Simulation summary

| crystal | space group | case | lab value | functional | result |
|---|---|---|---|---|---|
| Al1 Cu1 Sc1 Sn1 | Pmmm, no. 47 | - | - | DFT (r2SCAN) | transverse acoustic velocity v$_T$ in polycrystalline form 3.148 km s⁻¹; elastic Debye temperature θ$_D$ 398.1 K |
| wolframite-type FeWO$_4$ | - | (001) biaxial strain, ε = +2.25% | - | hybrid DFT (HSE06) | total magnetic moment per atom 0.67 μB per atom |
| Al2 Mg3 O8 Si1 | Cm, no. 8 | (010) biaxial strain, ε = +0.5% | - | DFT-PBEsol | average volume per atom 10.0 Å^3/atom |
| Pb1 Se1 | I-43m, no. 217 | - | Pb1 Se1 (rocksalt, Fm-3m): smallest direct gap 0.29 eV (300 K, direct) | hybrid DFT (HSE06) | theoretical smallest valence-to-conduction band gap at the same k-point 2.767 eV; median optical transition energy E$_{med}$ 5.262 eV |
| A15 V3Au | Pm-3n | -2% uniaxial strain along [110] | - | DFT (r2SCAN) | theoretical density 10.28 g cm⁻³; average nearest-neighbour interatomic distance 2.480 Å; minimum first-shell coordination distance d$_{min}$ of V 2.405 Å; d$_{max}$ from V to its first coordination shell 3.005 Å; mean ε$_{trans}$ 0.716 % |
| In2Sn | Fm-3m | - | - | DFT (r2SCAN) | average volume per atom 30.8 Å^3/atom |
| F6 In1 Ti1 | R-3, no. 148 | - | - | DFT (r2SCAN) | electronic density of states near the Fermi level (within about 0.2 eV) 0.639 states/eV per atom; spin polarisation near the Fermi level 100 %; largest on-site spin moment 0.778 μ_B |
| Ba1 F6 V1 | R-3m, no. 166 | - | - | PBEsol+SOC | largest on-site spin moment 0.947 μ_B; largest magnitude of the atomic orbital moment μ$_L$ 0.085 μ_B |
| Fe1 Ni1 Sb2 Zr4 | Pm, no. 6 | fixed Zr$_4$FeNiAs$_2$ cell | - | PBEsol+DMFT | maximum PM-phase persistent d-shell moment 0.281 μ_B; instantaneous d-shell moment (maximum over sites) 1.756 μ_B; m*/m$_{band}$ 1.133 |
| Ca1 Co1 Sb2 | P4/nmm, no. 129 | - | - | BLYP | total magnetic moment per atom 0.14 μB per atom |
| CsCl-type PdIn | - | +3% (111) biaxial strain, out-of-plane dimension fixed | - | DFT (r2SCAN) | electronic density of states near the Fermi level (within about 0.2 eV) 0.358 states/eV per atom; average Fermi velocity 10.04 10⁵ m/s; total energy per atom referenced to zero strain 25.84 meV per atom; average of the two in-plane principal stresses (tension taken as positive) 7.402 GPa |
| Fe1 Hf1 In1 Rh1 | F-43m, no. 216 | fixed HfFeRhAl cell | - | PBEsol+DMFT | maximum PM-phase persistent d-shell moment 0.159 μ_B; instantaneous d-shell moment (maximum over sites) 1.663 μ_B; m*/m$_{band}$ 1.413 |